{"compound": "YFeIrSi₂", "space_group": "I4̄m2", "method": "SevenNet-l3i5 (machine-learned potential)", "second-order elastic constant C44 [GPa]": 67.88, "Poisson's ratio (Voigt–Reuss–Hill average)": 0.321, "polycrystalline longitudinal sound velocity [km s⁻¹]": 5.459, "transverse sound velocity vt of the polycrystalline aggregate [km s⁻¹]": 2.802, "Debye temperature (elastic) [K]": 371.3}
{"compound": "Ta₂WCo₁₂", "space_group": "I4/m", "method": "PBEsol", "density ρ [g/cm³]": 12.20, "average nearest-neighbour interatomic distance [Å]": 2.431, "lattice constant a [Å]": 5.678, "c lattice constant [Å]": 10.58, "average bond length from Ta to its 12 closest atoms [Å]": 2.558, "average bond length from W to its 12 closest atoms [Å]": 2.527}
{"compound": "LaIrSn₃", "space_group": "I4mm", "system": "(100) surface plane, 7.1 Å film", "method": "optPBE-vdW", "remark": "doubtful: it includes the strain energy of another functional's geometry", "surface formation energy [J m⁻²]": 0.80}
{"compound": "MnFeGe", "space_group": "Pmmn", "system": "(010) surface, 3.8 Å film", "method": "r2SCAN", "magnetization M [μ_B/atom]": 2.18}
{"compound": "ordered InAs₀.₅Sb₀.₅", "space_group": "Pmc2₁", "system": "(110) surface plane, 3.9 Å film", "method": "HSEsol", "remark": "doubtful: it includes the strain energy of another functional's geometry", "surface formation energy [J m⁻²]": 0.40}
{"compound": "V₅CuSi₂", "space_group": "P4̄m2", "method": "r2SCAN", "lattice constant a [Å]": 4.605, "c lattice constant [Å]": 4.780, "density ρ [g/cm³]": 6.134, "average nearest-neighbour interatomic distance [Å]": 2.386, "average bond length from Cu to its 14 closest atoms [Å]": 2.715}
{"compound": "CuIn₄AlO₈", "space_group": "F4̄3m", "system": "neutral copper antisite on the indium site, 28-atom cell", "method": "r2SCAN", "DOS within ~0.4 eV of EF [states/eV per atom]": 0.189, "spin polarisation of the electronic states near the Fermi level [%]": -87.59, "total spin moment ms of the cell [Bohr magnetons]": 2.014, "maximum spin magnetic moment on a single atom [Bohr magnetons]": 0.534}
{"compound": "Sc₃Cu₆Ga₅", "space_group": "C2/m", "system": "neutral scandium self-interstitial, 28-atom cell", "method": "HSE06", "DOS within ~0.4 eV of EF [states/eV per atom]": 0.332}